Calculated properties

Q: What does r2SCAN+rVV10 give for AgCuZnSnTe$_4$ (No. 82)?
A: The volume per atom is 29.8 Å3/atom.

Q: What does r²SCAN give for IrGe$_2$ (No. 225)?
A: The enthalpy of formation is -0.21 eV per atom.